{"compound": "LiGaGe2O6", "space_group": "R3", "method": "a calculation of effective masses (r2SCAN on HSE06's structure, without spin-orbit coupling)", "hole mass in the lightest direction [mₑ]": 2.82, "hole mass in the heaviest direction [mₑ]": 3.25, "holes' distance to the next band at their edge [eV]": 0.15, "electrons' least distance to the next band, among the states near their edge [eV]": 3.56, "holes' least distance to the next band, among the states near their edge [eV]": 0.03}
{"compound": "SnS", "space_group": "C2/m", "method": "a calculation of effective masses (r2SCAN on HSE06+D3's structure, without spin-orbit coupling)", "hole mass in the lightest direction [mₑ]": 0.15, "hole mass in the heaviest direction [mₑ]": 0.54, "holes' distance to the next band at their edge [eV]": 0.71, "electrons' least distance to the next band, among the states near their edge [eV]": 2.44, "holes' least distance to the next band, among the states near their edge [eV]": 0.52, "lab value": "SnS (orthorhombic, Pnma): hole mass 0.95 m_e (density-of-states)"}
{"compound": "GaSiSe3", "space_group": "R-3", "method": "a calculation of effective masses (r2SCAN on HSE06+D3's structure, without spin-orbit coupling)", "hole mass in the lightest direction [mₑ]": 0.60, "hole mass in the heaviest direction [mₑ]": 0.80, "holes' distance to the next band at their edge [eV]": 0.77, "electrons' least distance to the next band, among the states near their edge [eV]": 0.30, "holes' least distance to the next band, among the states near their edge [eV]": 0.55, "distance from the electrons' edge to the other spin's [eV]": 0.00}
{"compound": "Ga4AlN5", "space_group": "Imm2", "method": "a calculation of effective masses (r2SCAN on HSE06's structure, without spin-orbit coupling)", "hole mass in the lightest direction [mₑ]": 0.39, "hole mass in the heaviest direction [mₑ]": 10.53, "holes' distance to the next band at their edge [eV]": 0.32, "electrons' least distance to the next band, among the states near their edge [eV]": 2.04, "holes' least distance to the next band, among the states near their edge [eV]": 0.01}
{"compound": "K2RhGaH6", "space_group": "Fm-3m", "method": "a calculation of effective masses (r2SCAN on HSE06's structure, without spin-orbit coupling)", "hole mass in the lightest direction [mₑ]": 0.15, "hole mass in the heaviest direction [mₑ]": 0.15, "holes' distance to the next band at their edge [eV]": 1.48, "electrons' least distance to the next band, among the states near their edge [eV]": 0.00, "holes' least distance to the next band, among the states near their edge [eV]": 1.38, "distance from the electrons' edge to the other spin's [eV]": 0.00}
{"compound": "MgCN2", "space_group": "R-3m", "method": "a calculation of effective masses (r2SCAN on HSE06's structure, without spin-orbit coupling)", "hole mass in the lightest direction [mₑ]": 1.43, "hole mass in the heaviest direction [mₑ]": 1.69, "holes' distance to the next band at their edge [eV]": 0.00, "electrons' least distance to the next band, among the states near their edge [eV]": 3.02, "holes' least distance to the next band, among the states near their edge [eV]": 0.00}
{"compound": "AlGeSe", "space_group": "P2/m", "method": "a calculation of effective masses (r2SCAN on HSE06+D3's structure, without spin-orbit coupling)", "hole mass in the lightest direction [mₑ]": 0.11, "hole mass in the heaviest direction [mₑ]": 49.02, "holes' distance to the next band at their edge [eV]": 0.71, "electrons' least distance to the next band, among the states near their edge [eV]": 0.49, "holes' least distance to the next band, among the states near their edge [eV]": 0.23}
{"compound": "ilmenite NaSbO3", "space_group": "R-3", "method": "a calculation of effective masses (r2SCAN on HSE06's structure, without spin-orbit coupling)", "hole mass in the lightest direction [mₑ]": 8.52, "hole mass in the heaviest direction [mₑ]": 12.7, "holes' distance to the next band at their edge [eV]": 0.14, "electrons' least distance to the next band, among the states near their edge [eV]": 3.29, "holes' least distance to the next band, among the states near their edge [eV]": 0.01}